Computed values

Calculations on Zn₃Cs₂S₄ [Ibam, #72] (calculated at 300 K) with r2SCAN+rVV10 yield a frequency below which heat is carried (50%) of 34 cm-1 and a frequency below which heat is carried (90%) of 109 cm-1.
With r2SCAN+U+rVV10, we obtain for NH₄Ni(HCO₂)Cl₂ [C2/c, #15] a net moment of 0.17 μB/atom.
Calculations on mobile electrons in TaAg₃S₄ [P4̄3m, #215] with HSE06 + SOC yield a Seebeck coefficient at 900 K (doping 1e+18 per cm³) of -709 μV/K, a Seebeck coefficient at 900 K (doping 1e+19 per cm³) of -511 μV/K, a Seebeck coefficient at 900 K (doping 1e+20 per cm³) of -317 μV/K and a Seebeck coefficient at 900 K (doping 1e+21 per cm³) of -136 μV/K.
Calculations on VCu₃Te₃Se [R3m, #160] (calculated at 300 K) with r2SCAN yield a frequency below which heat is carried in 100 nm grains (50%) of 44 cm-1 and a frequency below which heat is carried in 100 nm grains (90%) of 90 cm-1.
Calculations on Rh₂SrAs₂ [P2₁/c, #14] with PBEsol yield an electron phonon coupling lambda of 0.31, a three lowest branches share of lambda of 13 %, a superconducting temperature of 0.00 K, a superconducting temperature anisotropic of 0.00 K, a Sommerfeld coefficient with phonon enhancement of 4.9 mJ/(K² mol of formula units) and a states of both spins at Fermi level of 0.31 per eV per atom.
With r2SCAN+U, we obtain for CaMnO3 [Pnma] a rms displacement along one axis at 298 K (Ca) of 0.075 Å, a rms displacement along one axis at 298 K (Mn) of 0.051 Å and a rms displacement along one axis at 298 K (O) of 0.074 Å.
Calculations on CaGe [Cmcm, #63] with r2SCAN yield a rms displacement along one axis at 298 K (Ca) of 0.095 Å and a rms displacement along one axis at 298 K (Ge) of 0.092 Å.
Calculations on RuNiBa₂O₆ [R3̄m, #166] with r2SCAN+U (remark: In frozen waves, with the same functional and other k-points, the mode nearest to the one at 205 cm⁻¹ lies at 217, so that frequency is doubtful; In frozen waves, with the same functional and other k-points, the mode nearest to the one at 485 cm⁻¹ lies at 509, so that frequency is doubtful) yield a percent change of axes for 1 percent of volume (a) of 0.35 and a percent change of axes for 1 percent of volume (c) of 0.30.
Calculations on Sn₄Sr₄O₁₁ [P1, #1] with r2SCAN yield a spontaneous polarisation of 22.8 μC/cm², a switching barrier upper bound of 31.1 meV/atom, a polar well depth upper bound of 31.1 meV/atom, an ideal switching field upper bound of 24.0 MV/cm and a non-polar reference's energy above the crystal of 31.1 meV/atom.
Calculations on Ga2SbP [P-4m2] with r2SCAN+rVV10 and r2SCAN (remark: signs depend on the cell's orientation) yield a piezoelectric strain coefficient (d15) of -4.9 pC/N and a piezoelectric strain coefficient (d31) of -2.0 pC/N.
Calculations on WOCl₄ [I4, #79] (calculated at 300 K) with r2SCAN+rVV10 yield a median speed (heat carriers along the best direction) of 3.3 km/s and a median lifetime (heat carriers along the best direction) of 2.8 ps.
Calculations on BiNa₃O₃ [I4̄3m, #217] with r2SCAN yield a mean phonon frequency (Na) of 201 cm-1, a mean phonon frequency (Bi) of 113 cm-1 and a mean phonon frequency (O) of 353 cm-1.